Simulation summary

1. (0001)-oriented Mg4Rh2Ag3 surface (P-3m1), 8.4 Å thick film: GGA-PBEsol electronic density of states near the Fermi level (within about 0.2 eV) 0.372 states/eV per atom
2. (100)-oriented Sc5GeS4 surface (I4/m), 8.2 Å thick film: r²SCAN electronic density of states near the Fermi level (within about 0.2 eV) 0.448 states/eV per atom
3. ZrTiSi, (001) film, approximately 7 Å thick, indexed in the ordered unit cell, with Hf on the outermost Zr sites: GGA-PBEsol electronic density of states near the Fermi level (within about 0.2 eV) 1.015 states/eV per atom
4. (010)-oriented PdZn5 surface (Cmmm), 17.3 Å thick film: GGA-PBEsol electronic density of states near the Fermi level (within about 0.2 eV) 0.289 states/eV per atom
5. Y3Rh2Ag (P4/mmm), (110) surface, 9.6 Å film: GGA-PBEsol electronic density of states near the Fermi level (within about 0.2 eV) 0.625 states/eV per atom
6. (11-20)-oriented Ti3MoC4 surface (R-3m), 6.1 Å thick film: HSEsol electronic density of states near the Fermi level (within about 0.2 eV) 0.317 states/eV per atom
7. ScGeO (P4/nmm): vdW-DF-C09 electronic density of states near the Fermi level (within about 0.2 eV) 0.194 states/eV per atom
8. Y3Cu4Zn2 (C2/m), (110) surface, 3.9 Å film: HISS electronic density of states near the Fermi level (within about 0.2 eV) 0.630 states/eV per atom